1. *MoOI₂ → *MoOI + *I on Mo₃Si(110) (Si-terminated): optB88-vdW//rev-vdW-DF2 (remark: this method puts whole depositions too far uphill) reaction energy with each species adsorbed separately 0.26 eV
2. reaction Ru(PhEt)(chd)* + O* → Ru(cyclo[C(CH2CH2)CHCHCHCHCH])(chd)* + OH* on Ru(10-15), PhEt: ethylbenzene, chd: 1,3-cyclohexadiene: r²SCAN+rVV10//rev-vdW-DF2 (remark: this method puts whole depositions too far uphill; a bond is so stretched that an adsorbate may be little more than its pieces) reaction energy with each species adsorbed separately 0.43 eV
3. dissociation of adsorbed Al(Me-amd)(C₂H₅)₂ into adsorbed Al(C₂H₅)₂ and adsorbed Me-amd on the Al/Co-terminated (110) surface of CoAl, Me-amd: N,N'-dimethylacetamidinate: RPBE//rev-vdW-DF2 (remark: this method puts whole depositions too far uphill) reaction energy with each species adsorbed separately -0.50 eV
4. a-SiO₂ with 4.1 F/nm², reaction F* + RuO4 → RuO4F* (bound by one of its O in the place of that F), supercell area of 1.45 nm²: rev-vdW-DF2//r²SCAN+rVV10 (remark: not checked against measurements; one patch of a glass that a learned potential made; the product is barely a minimum; the slab has a lower form) ΔE, separated reactants → adsorbed products 1.12 eV
5. the reaction Ru(dmbd)(CO)* → Ru(CO)* + dmbd* on Ru/Si-terminated CsCl-type RuSi(110), dmbd: 2,3-dimethylbutadiene: RPBE//rev-vdW-DF2 (remark: this method puts whole depositions too far uphill) reaction energy with each species adsorbed separately 1.36 eV
6. the reaction Ti(NH3)Cl3* → Ti(NH2)Cl3* + H* on N/Ti-terminated TiN(100): r²SCAN+rVV10//rev-vdW-DF2 (remark: this method puts whole depositions too far uphill) reaction energy with each species adsorbed separately -0.86 eV
7. amorphous HfO₂ surface with an OH density of 6.7 nm⁻², reaction O-[C5H13O2Si]* + Hf(NMe2)4 → O-Hf(NMe2)3* + [C5H13O2Si]NMe2* (Hf(NMe2)4 = tetrakis(dimethylamido)hafnium) at a full inhibitor layer of trimethoxy(propyl)silane (bound by Si(nPr)(OMe)3 + H* → SiC5H13O2* + CH4O; 2.5 per nm²), less one molecule per cell,, supercell area of 1.19 nm²: rev-vdW-DF2//r²SCAN+rVV10 (remark: not checked against measurements; one patch of a glass that a learned potential made; other bonds change too) ΔE, separated reactants → adsorbed products -0.04 eV
8. CH₃CH(CH₂)NC(CH₃)NCH(CH₃)CH₃(a) → CH₃CH(CH)NC(CH₃)NCH(CH₃)CH₃(a) + H(a) on the Co(0001) facet: rev-vdW-DF2 (remark: not checked against measurements) reaction energy with each species adsorbed separately -0.08 eV